DFT results

According to HSE06 on r2SCAN geometries, the metal atom (of those within 4 Å) whose 1s level changes most at interstitial H (charge +1) in amorphous oxide with a metal composition of In:Ga:Zn = 5:1:3 (remark: such values missed their lab check, which had only other elements; a learned potential made the glass; some sites include a lasting rearrangement of the glass) has a mean magnitude of the ¹¹⁵In quadrupolar coupling constant C_Q over 8 sites where that atom is In of 229 MHz, a minimum magnitude of the ¹¹⁵In quadrupolar coupling constant C_Q over 8 In sites of 81 MHz, a ¹¹⁵In C_Q magnitude (max. of 8 In sites) of 379 MHz, a 1σ scatter of absolute ¹¹⁵In C_Q values over 8 sites occupied by In of 107 MHz, a mean magnitude of the ¹¹⁵In quadrupolar coupling constant C_Q over the 5 sites coordinated by 5 O of 295 MHz and a mean magnitude of the ¹¹⁵In quadrupolar coupling constant C_Q over the 3 sites coordinated by 6 O of 119 MHz.
At the HSE06 on r2SCAN geometries level, a metal with a share of the trapped electrons at interstitial H (charge -1; with two electrons trapped on metals) in amorphous oxide with a metal composition of In:Ga:Zn = 4:2:3 (remark: such values missed their lab check, which had only other elements; a learned potential made the glass; most sites may ionize in a larger cell; some sites include a lasting rearrangement of the glass; most sites are probably less stable than at charge +1) shows a mean magnitude of the ¹¹⁵In quadrupolar coupling constant C_Q over 28 sites where that atom is In of 276 MHz, a minimum magnitude of the ¹¹⁵In quadrupolar coupling constant C_Q over 28 In sites of 82 MHz, a ¹¹⁵In C_Q magnitude (max. of 28 In sites) of 444 MHz, a 1σ scatter of absolute ¹¹⁵In C_Q values over 28 sites occupied by In of 100 MHz, a mean magnitude of the ¹¹⁵In quadrupolar coupling constant C_Q over the 8 sites coordinated by 3 O of 352 MHz and a mean magnitude of the ¹¹⁵In quadrupolar coupling constant C_Q over the 15 sites coordinated by 4 O of 277 MHz.
According to HSE06 on r2SCAN geometries, a metal with a share of the trapped electrons at an O vacancy (charge 0) in amorphous ternary oxide containing indium and zinc in a mole ratio of 1 to 1 (remark: such values missed their lab check, which had only other elements; a learned potential made the glass; some sites may ionize in a larger cell; some sites aren't minima in HSE06; some sites include a lasting rearrangement of the glass) has a mean magnitude of the ¹¹⁵In quadrupolar coupling constant C_Q over 15 sites where that atom is In of 246 MHz, a minimum magnitude of the ¹¹⁵In quadrupolar coupling constant C_Q over 15 In sites of 116 MHz, a ¹¹⁵In C_Q magnitude (max. of 15 In sites) of 345 MHz, a 1σ scatter of absolute ¹¹⁵In C_Q values over 15 sites occupied by In of 60 MHz, a mean magnitude of the ¹¹⁵In quadrupolar coupling constant C_Q over the 5 sites coordinated by 3 O of 299 MHz and a mean magnitude of the ¹¹⁵In quadrupolar coupling constant C_Q over the 6 sites coordinated by 4 O of 236 MHz.
According to r2SCAN, a metal with a share of the trapped electrons at an O vacancy (charge 0) in amorphous In-Ga-Zn oxide (In:Ga:Zn = 2:1:1) (remark: such values missed their lab check, which had only other elements; a learned potential made the glass; some sites may ionize in a larger cell; some sites include a lasting rearrangement of the glass) has a mean magnitude of the ¹¹⁵In quadrupolar coupling constant C_Q over 29 sites where that atom is In of 232 MHz, a minimum magnitude of the ¹¹⁵In quadrupolar coupling constant C_Q over 29 In sites of 129 MHz, a ¹¹⁵In C_Q magnitude (max. of 29 In sites) of 405 MHz, a 1σ scatter of absolute ¹¹⁵In C_Q values over 29 sites occupied by In of 75 MHz, a mean magnitude of the ¹¹⁵In quadrupolar coupling constant C_Q over the 5 sites coordinated by 3 O of 270 MHz and a mean magnitude of the ¹¹⁵In quadrupolar coupling constant C_Q over the 16 sites coordinated by 4 O of 229 MHz.
According to LAK on r2SCAN geometries, a metal with a share of the trapped electrons at interstitial H (charge -1; with two electrons trapped on metals) in amorphous InGaZnO4 (cooled at 270 K/ps) (remark: such values missed their lab check, which had only other elements; a learned potential made the glass; some sites may ionize in a larger cell; some sites aren't minima in HSE06; some sites include a lasting rearrangement of the glass; most sites are probably less stable than at charge +1) has a mean magnitude of the ¹¹⁵In quadrupolar coupling constant C_Q over 35 sites where that atom is In of 309 MHz, a minimum magnitude of the ¹¹⁵In quadrupolar coupling constant C_Q over 35 In sites of 105 MHz, a ¹¹⁵In C_Q magnitude (max. of 35 In sites) of 545 MHz, a 1σ scatter of absolute ¹¹⁵In C_Q values over 35 sites occupied by In of 86 MHz, a mean magnitude of the ¹¹⁵In quadrupolar coupling constant C_Q over the 15 sites coordinated by 3 O of 348 MHz and a mean magnitude of the ¹¹⁵In quadrupolar coupling constant C_Q over the 15 sites coordinated by 4 O of 284 MHz.
At the LAK on r2SCAN geometries level, a metal with a share of the trapped electrons at interstitial H (charge -1; with two electrons trapped on metals) in amorphous oxide with a metal composition of In:Ga:Zn = 3:1:2 (remark: such values missed their lab check, which had only other elements; a learned potential made the glass; most sites may ionize in a larger cell; some sites aren't minima in HSE06; some sites include a lasting rearrangement of the glass; most sites are probably less stable than at charge +1) shows a mean magnitude of the ¹¹⁵In quadrupolar coupling constant C_Q over 28 sites where that atom is In of 275 MHz, a minimum magnitude of the ¹¹⁵In quadrupolar coupling constant C_Q over 28 In sites of 94 MHz, a ¹¹⁵In C_Q magnitude (max. of 28 In sites) of 427 MHz, a 1σ scatter of absolute ¹¹⁵In C_Q values over 28 sites occupied by In of 87 MHz, a mean magnitude of the ¹¹⁵In quadrupolar coupling constant C_Q over the 10 sites coordinated by 3 O of 342 MHz and a mean magnitude of the ¹¹⁵In quadrupolar coupling constant C_Q over the 12 sites coordinated by 4 O of 273 MHz.